First-principles data

| Compound | Case | Method | Remark | Result |
|---|---|---|---|---|
| In2O3 in the amorphous state | O atom (bonded to 4 In; 3.57 Å from the defect) at interstitial H (charge -1; as H on metal; nearest metals In at 1.8 Å, In at 2.0 Å, In at 2.5 Å, In at 3.3 Å and In at 3.7 Å) | HSE06 on r2SCAN geometries | such values missed their lab check; a learned potential made the glass; usually not the lowest form at this charge | ¹⁷O QCC (C_Q) -3.37 MHz |
| low-density amorphous structure of InGaZnO4 at 4.75 grams per cubic centimetre | O atom (bonded to 2 In and 1 Ga; 3.42 Å from the defect) at an O vacancy (charge 0; the missing O was bonded to 1 In, 2 Ga and 1 Zn; nearest metals Ga at 1.6 Å, In at 2.1 Å, Ga at 2.2 Å, Zn at 2.5 Å and Ga at 2.9 Å) | HSE06 on r2SCAN geometries | such values missed their lab check; a learned potential made the glass | ¹⁷O QCC (C_Q) 6.51 MHz |
| amorphous indium-gallium oxide (2:1 In:Ga) | O atom (bonded to 2 In and 1 Ga at 1.86 to 2.19 Å), defect-free quenched configuration #2 | r2SCAN with semicore states | such values missed their lab check; a learned potential made the glass | ¹⁷O QCC (C_Q) 5.45 MHz |
| amorphous In-Ga-Zn oxide (In:Ga:Zn = 1:1:2) | O atom (bonded to 1 In, 1 Ga and 1 Zn; 2.66 Å from the defect) at an O vacancy holding one H (charge -1; as H on metal; the missing O was bonded to 2 In and 2 Zn; nearest metals In at 1.7 Å, Zn at 1.9 Å, Zn at 2.0 Å, Zn at 2.6 Å and Zn at 3.3 Å) | HSE06 on r2SCAN geometries | such values missed their lab check; a learned potential made the glass; it may ionize in a larger cell; metals trap two of the electrons, and in HSE06 such forms are almost never as stable as charge +1; includes a lasting rearrangement of the glass | ¹⁷O QCC (C_Q) 5.00 MHz |
| amorphous In-Ga oxide (In:Ga = 1:2) | O atom (bonded to 2 In and 2 Ga; to 1 In and 2 Ga without the defect; 3.10 Å from the defect) at an O vacancy holding one H (charge +1; as H on metal; the missing O was bonded to 2 In and 1 Ga; nearest metals Ga at 1.9 Å, In at 2.2 Å, In at 2.4 Å, Ga at 3.0 Å and Ga at 3.4 Å) | HSE06 on r2SCAN geometries | such values missed their lab check; a learned potential made the glass | ¹⁷O QCC (C_Q) 4.40 MHz |
| a-In–Ga–Zn–O with cation ratio In:Ga:Zn = 1:3:6 | O atom (bonded to 1 In, 2 Ga and 1 Zn; 2.99 Å from the defect) at an O vacancy holding one H (charge +1; as H on metal; the missing O was bonded to 1 Ga and 2 Zn; nearest metals Ga at 1.8 Å, Zn at 1.9 Å, Zn at 2.3 Å, Zn at 2.6 Å and Ga at 3.3 Å) | r²SCAN | such values missed their lab check; a learned potential made the glass | ¹⁷O QCC (C_Q) 3.76 MHz; asymmetry parameter η of the electric field gradient tensor 0.73 |
| amorphous In-Ga oxide (In:Ga = 1:1) | O atom (bonded to 2 In and 1 Ga; 2.93 Å from the defect) at an O vacancy holding two H (charge 0; as two H on metals; the missing O was bonded to 1 In and 2 Ga; nearest metals Ga at 1.9 Å, Ga at 2.0 Å, In at 2.2 Å, In at 3.2 Å and Ga at 3.2 Å) | HSE06 on r2SCAN geometries | such values missed their lab check; a learned potential made the glass; the sign means little, as η is near 1 | ¹⁷O QCC (C_Q) 6.09 MHz |
| Ga2O3 in the amorphous state | O atom (bonded to 3 Ga; 3.85 Å from the defect) at interstitial H (charge -1; as a hydroxyl; nearest metals Ga at 2.6 Å, Ga at 2.6 Å, Ga at 2.8 Å, Ga at 2.8 Å and Ga at 2.9 Å) | HSE06 on r2SCAN geometries | such values missed their lab check; a learned potential made the glass; metals trap two of the electrons, and in HSE06 such forms are almost never as stable as charge +1 | ¹⁷O QCC (C_Q) 6.36 MHz |
| amorphous indium-gallium oxide (1:5 In:Ga) | O atom (bonded to 3 Ga; 2.76 Å from the defect) at an O vacancy (charge 0; the missing O was bonded to 3 Ga; nearest metals Ga at 1.5 Å, Ga at 1.6 Å, Ga at 2.3 Å, In at 3.1 Å and Ga at 3.4 Å) | HSE06 on r2SCAN geometries | such values missed their lab check; a learned potential made the glass | ¹⁷O QCC (C_Q) 6.09 MHz |
| amorphous In-Ga-Zn oxide (In:Ga:Zn = 10:1:1) | O atom (bonded to 4 In at 2.05 to 2.62 Å), defect-free, quenched sample 3 | LAK on r2SCAN geometries | such values missed their lab check; a learned potential made the glass | ¹⁷O QCC (C_Q) 3.62 MHz |
| a-In–Ga–Zn–O with cation ratio In:Ga:Zn = 5:1:3 | O atom (bonded to 2 In and 2 Zn at 1.91 to 2.17 Å), defect-free quenched configuration #4 | r²SCAN | such values missed their lab check; a learned potential made the glass | ¹⁷O QCC (C_Q) 1.99 MHz; asymmetry parameter η of the electric field gradient tensor 0.37 |
| a-In–Ga–Zn–O with cation ratio In:Ga:Zn = 3:1:2 | O atom (neighbours Zn at 1.89 Å (which has 5 O), Ga at 2.01 Å (5 O), In at 2.13 Å (5 O), Ga at 2.13 Å (5 O); 3.83 Å from the defect) at an O vacancy holding two H (charge 0; as two H on metals; the missing O was bonded to 2 In and 1 Ga; nearest metals In at 1.8 Å, Ga at 2.1 Å, In at 2.4 Å, Ga at 3.1 Å and Zn at 3.4 Å) | r²SCAN | such values missed their lab check; a learned potential made the glass; includes a lasting rearrangement of the glass | ¹⁷O QCC (C_Q) 2.63 MHz; asymmetry parameter η of the electric field gradient tensor 0.43 |
| amorphous indium-zinc oxide (1:5 In:Zn) | O atom (bonded to 4 Zn at 1.93 to 2.04 Å), defect-free quenched configuration #1 | HSE06 on r2SCAN geometries | such values missed their lab check; a learned potential made the glass | ¹⁷O QCC (C_Q) 3.08 MHz |
| a-In–Ga–Zn–O with cation ratio In:Ga:Zn = 2:1:2 | O atom (bonded to 2 In and 1 Ga at 1.81 to 2.10 Å), defect-free quenched configuration #4 | r2SCAN with semicore states | such values missed their lab check; a learned potential made the glass | ¹⁷O QCC (C_Q) 5.29 MHz |
| amorphous In-Ga-Zn oxide (In:Ga:Zn = 4:2:3) | O atom (bonded to 2 In, 1 Ga and 1 Zn; 3.15 Å from the defect) at interstitial H (charge -1; as a hydroxyl; nearest metals In at 2.3 Å, Zn at 2.5 Å, In at 2.6 Å, Zn at 2.8 Å and In at 2.9 Å) | LAK on r2SCAN geometries | such values missed their lab check; a learned potential made the glass; metals trap two of the electrons, and in HSE06 such forms are almost never as stable as charge +1; includes a lasting rearrangement of the glass | ¹⁷O QCC (C_Q) 2.17 MHz |
| a-In–Ga–Zn–O with cation ratio In:Ga:Zn = 1:3:2 | O atom (bonded to 2 Ga and 1 Zn; 2.74 Å from the defect) at interstitial H (charge -1; as H on metal; nearest metals In at 1.8 Å, Zn at 2.0 Å, In at 2.8 Å, Ga at 2.9 Å and Zn at 3.2 Å) | HSE06 on r2SCAN geometries | such values missed their lab check; a learned potential made the glass; usually not the lowest form at this charge | ¹⁷O QCC (C_Q) -5.22 MHz |
| amorphous In-Ga-Zn oxide (In:Ga:Zn = 1:1:4) | O atom (bonded to 4 Zn; 3.64 Å from the defect) at an O vacancy holding two H (charge +2; as one H on metal and a hydroxyl; the missing O was bonded to 1 Ga and 2 Zn; nearest metals Ga at 1.8 Å, Zn at 1.9 Å, Zn at 2.9 Å, Ga at 3.3 Å and Zn at 3.4 Å) | r²SCAN | such values missed their lab check; a learned potential made the glass | ¹⁷O QCC (C_Q) 2.36 MHz; asymmetry parameter η of the electric field gradient tensor 0.77 |
| a-In–Ga–Zn–O with cation ratio In:Ga:Zn = 4:1:1 | O atom (bonded to 1 In, 2 Ga and 1 Zn; 2.83 Å from the defect) at an O vacancy (charge 0; the missing O was bonded to 1 In, 1 Ga and 2 Zn; nearest metals Ga at 1.6 Å, In at 1.7 Å, Zn at 2.4 Å, Zn at 2.5 Å and Zn at 3.5 Å) | HSE06 on r2SCAN geometries | such values missed their lab check; a learned potential made the glass | ¹⁷O QCC (C_Q) 3.21 MHz |
| amorphous indium-gallium oxide (3:1 In:Ga) | O atom (bonded to 2 In and 2 Ga at 1.88 to 2.31 Å), defect-free quenched configuration #1 | HSE06 on r2SCAN geometries | such values missed their lab check; a learned potential made the glass | ¹⁷O QCC (C_Q) 2.72 MHz |
| a-In–Ga–Zn–O with cation ratio In:Ga:Zn = 2:2:1 | O atom (bonded to 2 In and 1 Ga at 1.88 to 2.23 Å), defect-free quenched configuration #1 | HSE06 on r2SCAN geometries | such values missed their lab check; a learned potential made the glass; the sign means little, as η is near 1 | ¹⁷O QCC (C_Q) -4.44 MHz |
| amorphous gallium-zinc oxide (5:1 Ga:Zn) | O atom (bonded to 4 Ga at 1.90 to 2.17 Å), defect-free quenched configuration #1 | LAK on r2SCAN geometries | such values missed their lab check; a learned potential made the glass | ¹⁷O QCC (C_Q) 2.60 MHz |
| amorphous indium-zinc oxide (1:1 In:Zn) | O atom (bonded to 4 In at 2.10 to 2.22 Å), defect-free quenched configuration #1 | HSE06 on r2SCAN geometries | such values missed their lab check; a learned potential made the glass | ¹⁷O QCC (C_Q) -1.80 MHz |
| amorphous indium-zinc oxide (5:1 In:Zn) | O atom (bonded to 3 In and 1 Zn; 2.88 Å from the defect) at an O vacancy (charge 0; the missing O was bonded to 4 In; nearest metals In at 1.8 Å, In at 2.0 Å, In at 2.8 Å, In at 2.8 Å and In at 3.7 Å) | LAK on r2SCAN geometries | such values missed their lab check; a learned potential made the glass; the structure isn't a minimum in HSE06; it may ionize in a larger cell; includes a lasting rearrangement of the glass | ¹⁷O QCC (C_Q) 4.80 MHz |
| a-In–Ga–Zn–O with cation ratio In:Ga:Zn = 2:1:1 | O atom (bonded to 1 Ga and 3 Zn; 3.48 Å from the defect) at an O vacancy (charge +2; the missing O was bonded to 3 In and 1 Zn; nearest metals In at 2.1 Å, In at 2.4 Å, Zn at 2.5 Å, In at 2.8 Å and Zn at 3.1 Å) | LAK on r2SCAN geometries | such values missed their lab check; a learned potential made the glass; includes a lasting rearrangement of the glass | ¹⁷O QCC (C_Q) 3.11 MHz |